Calculated properties

transition-state theory on rev-vdW-DF2//r²SCAN+rVV10 run on clean (100)-oriented TiN surface, reaction Mn(iPr-amd)2 → Mn(iPr-amd)* + iPr-amd* (Mn(iPr-amd)2 = bis(N,N'-diisopropylacetamidinato)manganese), supercell area 1.78 nm², p_gas = 10 Pa (remark: this method missed its lab check on sticking probabilities; from a constrained structure, not a true saddle; the product can fall back, so it assumes a further step that takes 1 s; with estimated vibrations) finished: log10 of the net turnover frequency in s⁻¹ at 150 °C, neglecting competing reactions = 3.1, log10 of the net turnover frequency in s⁻¹ at 250 °C, neglecting competing reactions = 4.0, log10 of the net turnover frequency in s⁻¹ at 350 °C, neglecting competing reactions = 1.9, log10 of the net turnover frequency in s⁻¹ at 450 °C, neglecting competing reactions = -0.8
transition-state theory on rev-vdW-DF2//r²SCAN+rVV10 run on clean Cu(111), reaction HfCl4 → HfCl3* + Cl* at a full inhibitor layer of 1,3-diisopropylimidazol-2-ylidene (bound by IiPr → IiPr*; 1.3 per nm²), supercell area 1.48 nm², p_gas = 10 Pa (remark: not checked against measurements; from a constrained structure, not a true saddle; the product can fall back, so it assumes a further step that takes 1 s; the top may be a constrained point on the way into the layer; with estimated vibrations) finished: log10 of the net turnover frequency in s⁻¹ at 150 °C, neglecting competing reactions = -5.8, log10 of the net turnover frequency in s⁻¹ at 250 °C, neglecting competing reactions = -7.0, log10 of the net turnover frequency in s⁻¹ at 350 °C, neglecting competing reactions = -7.8
transition-state theory on optB88-vdW//r²SCAN+rVV10 run on clean Ru(0001), reaction imidazole → N2C3H3* + H* (by N-H scission), supercell area 1.01 nm², p_gas = 10 Pa (remark: r2SCAN+rVV10 missed its lab check on sticking probabilities; assumes that the H is carried off; with estimated vibrations) finished: log10 of the net turnover frequency in s⁻¹ at 150 °C, neglecting competing reactions = 4.5, log10 of the net turnover frequency in s⁻¹ at 250 °C, neglecting competing reactions = 4.4, log10 of the net turnover frequency in s⁻¹ at 350 °C, neglecting competing reactions = 4.4, log10 of the net turnover frequency in s⁻¹ at 450 °C, neglecting competing reactions = 4.3
transition-state theory on rev-vdW-DF2//r²SCAN+rVV10 run on hydroxylated monoclinic ZrO2(-111), with 4.5 bridging OH per nm², carrying the product of O-H* + Ru(PhEt)(Et-chd) → O-Ru(PhEt)(Et-chd·H)*, reaction Ru(PhEt)(Et-chd·H)* + H2 → Ru(Et-chd·H)(H2)* + PhEt (with further changes of bonds, with the co-reactant's H-H bond parted), supercell area 1.33 nm², p_gas = 10 Pa (remark: not checked against measurements; a lower path may exist; an unconfirmed saddle; other bonds change too; the saddle may be that of another motion; with estimated vibrations) finished: log10 of the net turnover frequency in s⁻¹ at 150 °C, neglecting competing reactions = -13.4, log10 of the net turnover frequency in s⁻¹ at 250 °C, neglecting competing reactions = -10.4, log10 of the net turnover frequency in s⁻¹ at 350 °C, neglecting competing reactions = -8.3, log10 of the net turnover frequency in s⁻¹ at 450 °C, neglecting competing reactions = -6.8
transition-state theory on optB88-vdW//r²SCAN+rVV10 run on (0001) surface of β-Si₃N₄ with 6.0 OH and 6.0 NH groups per square nanometre, reaction O-H* + Ru(C6H6)(chd) → O-Ru(C6H6)(chd·H)* (Ru(C6H6)(chd) = (benzene)(1,3-cyclohexadiene)ruthenium), supercell area 1.50 nm², p_gas = 10 Pa (remark: r2SCAN+rVV10 missed its lab check on sticking probabilities; a lower path may exist; the product can fall back, so it assumes a further step that takes 1 s; the saddle may be that of another motion; the slab has a lower form) finished: log10 of the net turnover frequency in s⁻¹ at 150 °C, neglecting competing reactions = -12.6, log10 of the net turnover frequency in s⁻¹ at 250 °C, neglecting competing reactions = -13.1, log10 of the net turnover frequency in s⁻¹ at 350 °C, neglecting competing reactions = -13.4, log10 of the net turnover frequency in s⁻¹ at 450 °C, neglecting competing reactions = -13.6
transition-state theory on rev-vdW-DF2//r²SCAN+rVV10 run on clean W(110), reaction [C6H5N]H* + Al(iBu)3 → [C6H5N]Al(iBu)2* + isobutane (Al(iBu)3 = triisobutylaluminium) at a full inhibitor layer of aniline (bound by aniline → C6H6N* + ½ H2; 2.7 per nm²), supercell area 1.48 nm², p_gas = 10 Pa (remark: not checked against measurements; with estimated vibrations) finished: log10 of the net turnover frequency in s⁻¹ at 150 °C, neglecting competing reactions = -1.2, log10 of the net turnover frequency in s⁻¹ at 250 °C, neglecting competing reactions = -1.7, log10 of the net turnover frequency in s⁻¹ at 350 °C, neglecting competing reactions = -2.0
transition-state theory on optB88-vdW//r²SCAN+rVV10 run on Cl-covered m-HfO₂(1̄11) (terminal: 2.3 nm⁻², bridging: 6.9 nm⁻²), reaction Ru(dmbd)(CO)3 → Ru(dmbd)(CO)2* + CO (Ru(dmbd)(CO)3 = tricarbonyl(2,3-dimethylbutadiene)ruthenium), supercell area 1.31 nm², p_gas = 10 Pa (remark: r2SCAN+rVV10 missed its lab check on sticking probabilities; includes the strain of a crowded layer) finished: log10 of the net turnover frequency in s⁻¹ at 150 °C, neglecting competing reactions = -11.3, log10 of the net turnover frequency in s⁻¹ at 250 °C, neglecting competing reactions = -9.2, log10 of the net turnover frequency in s⁻¹ at 350 °C, neglecting competing reactions = -7.7, log10 of the net turnover frequency in s⁻¹ at 450 °C, neglecting competing reactions = -6.6
transition-state theory on r²SCAN+rVV10 run on bare Co(0001), reaction Ru(acac)3 → Ru(acac)2* + acac* (Ru(acac)3 = tris(acetylacetonato)ruthenium), 1.47 nm² cell, gas at 10 Pa (remark: this method missed its lab check on sticking probabilities; crowded by its periodic images; from a constrained structure, not a true saddle; the adsorbed molecule has a nearly broken bond; the product can fall back, so it assumes a further step that takes 1 s; with estimated vibrations) finished: log10 of the net turnover frequency in s⁻¹ at 150 °C, neglecting competing reactions = 4.1, log10 of the net turnover frequency in s⁻¹ at 250 °C, neglecting competing reactions = 4.0, log10 of the net turnover frequency in s⁻¹ at 350 °C, neglecting competing reactions = 3.9, log10 of the net turnover frequency in s⁻¹ at 450 °C, neglecting competing reactions = 3.4
transition-state theory on optB88-vdW//r²SCAN+rVV10 run on native cobalt oxide, modelled as wurtzite CoO(0001) with 5.7 bridging OH/nm², reaction MoO2Cl2 → MoO2Cl* + Cl* at a full inhibitor layer of 3-hexyne (bound by hexyne + H* → C6H11*; 2.8 per nm²), less one molecule per cell,, supercell area 1.40 nm², p_gas = 10 Pa (remark: not checked against measurements; a lower path may exist; a surface atom is drawn up, over an unknown barrier; from a constrained structure, not a true saddle; the rate leaves out the wait in a deeper state, so may be far too fast; the reference layer relaxed to a lower form; the top may be a constrained point on the way into the layer; this method nearly closes the oxide's gap; with estimated vibrations) finished: log10 of the net turnover frequency in s⁻¹ at 250 °C, neglecting competing reactions = -5.6, log10 of the net turnover frequency in s⁻¹ at 400 °C, neglecting competing reactions = -1.4, log10 of the net turnover frequency in s⁻¹ at 550 °C, neglecting competing reactions = -1.1
transition-state theory on rev-vdW-DF2//r²SCAN+rVV10 run on amorphous MoO3 with 4.1 OH per nm² (a model of molybdenum's native oxide), reaction C6H11* + H2 → C6H12 + H* at a full inhibitor layer of 3-hexyne (bound by hexyne + H* → C6H11*; 2.7 per nm²), 1.46 nm² cell, gas at 10 Pa (remark: r2SCAN+rVV10 missed its lab check on layers' densities and losses; one patch of a glass that a learned potential made; the loss may only thin the layer) finished: log10 of the net turnover frequency in s⁻¹ at 150 °C, neglecting competing reactions = -16.9, log10 of the net turnover frequency in s⁻¹ at 250 °C, neglecting competing reactions = -13.0, log10 of the net turnover frequency in s⁻¹ at 350 °C, neglecting competing reactions = -10.3, log10 of the net turnover frequency in s⁻¹ at 450 °C, neglecting competing reactions = -8.4
transition-state theory on optB88-vdW//r²SCAN+rVV10 run on clean (100)-oriented TiC surface, reaction HfCp(NMe2)3 → C11H22HfN3* + H* (by C-H scission; HfCp(NMe2)3 = (cyclopentadienyl)tris(dimethylamido)hafnium), supercell area 1.21 nm², p_gas = 10 Pa (remark: r2SCAN+rVV10 missed its lab check on sticking probabilities; the product can fall back, so it assumes a further step that takes 1 s; with estimated vibrations) finished: log10 of the net turnover frequency in s⁻¹ at 150 °C, neglecting competing reactions = -7.4, log10 of the net turnover frequency in s⁻¹ at 250 °C, neglecting competing reactions = -9.8, log10 of the net turnover frequency in s⁻¹ at 350 °C, neglecting competing reactions = -11.4, log10 of the net turnover frequency in s⁻¹ at 450 °C, neglecting competing reactions = -12.5
transition-state theory on ωB97M-V//r²SCAN+rVV10 run on a-TiO₂ (4.1 OH/nm²), reaction HfCl4 → HfCl4* (between the inhibitors) at a full inhibitor layer of trimethoxy(propyl)silane (bound by Si(nPr)(OMe)3 + H* → SiC5H13O2* + CH4O; 2.0 per nm²), supercell area 1.46 nm², p_gas = 10 Pa (remark: not checked against measurements; from a constrained structure, not a true saddle; one patch of a glass that a learned potential made; the product can fall back, so it assumes a further step that takes 1 s; the top may be a constrained point on the way into the layer; with estimated vibrations) finished: log10 of the net turnover frequency in s⁻¹ at 350 °C, neglecting competing reactions = 3.6